Computed values

Ti at the fcc Cu Σ13(510)[001] STGB, substitutional at Cu site, 1.02 solute atoms/nm² / DFT-r2SCAN (remark: the functionals differ on the solute's moment) / Ti impurity moment: 0.77 μB